## α-cristobalite SiO2(101) with 4.9 single silanols per nm², then modified (added HCl: 4.9 per nm²), recoil ejection of HCl from the surface, kick along the outward normal to the group HCl as a whole, which has no covalent bonds to the surface and whose H lies 0.34 Å below the highest atom, 1.63 nm² cell at 0 K, one trajectory after a recoil of 0.6858 eV
r2SCAN molecular dynamics results
largest displacement of any substrate atom when the HCl fragment breaks free of the surface: 0.87 Å

## reconstructed NH₂- and NH-terminated amorphous Si₃N₄ surface with 3.4 HCl/nm² added, recoil ejection of NH3 from the surface, kick along the outward normal to the group NH3 as a whole, which has 1 N-Si bond to the surface and whose N lies 2.00 Å below the highest atom, 1.16 nm² cell at 0 K, one trajectory after a recoil of 4.206 eV
r2SCAN molecular dynamics results
remark: may be off, as the trajectory didn't conserve energy well; a learned potential made the glass
largest displacement of any substrate atom when the NH₃ fragment breaks free of the surface: 1.32 Å

## initially bare TiN(100), with N replaced by 2 O at 2.8 per nm², recoil ejection of TiO3 from the surface, kick along the outward normal to the group TiO3 as a whole with ligands that it shared with its neighbours, which has 3 Ti-N and 8 O-Ti bonds to the surface and whose Ti lies 1.64 Å below the highest atom, 0.71 nm² cell at 0 K, one trajectory after a recoil of 19.26 eV
r2SCAN molecular dynamics results
largest displacement of any substrate atom when the TiO₃ fragment breaks free of the surface: 0.49 Å

## initially clean Al(110) with 4.4 Br atoms added per nm², recoil ejection of AlBr from the surface, kick along the outward normal to the group AlBr as a whole with ligands that it shared with its neighbours, which has 7 Al-Al and 1 Br-Al bonds to the surface and whose Al lies 2.40 Å below the highest atom, 0.90 nm² cell at 0 K, one trajectory after a recoil of 2.917 eV
r2SCAN molecular dynamics results
largest displacement of any substrate atom when the AlBr fragment breaks free of the surface: 0.20 Å